Computed values

r2SCAN+U and HSE06 gives SnVO(PO4) in P-1, #2 a highest longitudinal-optic (LO) polar mode frequency of 1151 1/cm.